tungsten cobalt boride W2CoB2 in Immm, at 6 GPa; PBEsol; longest distance from W to its first shell of neighbours 2.830 Å; change in volume -1.595 %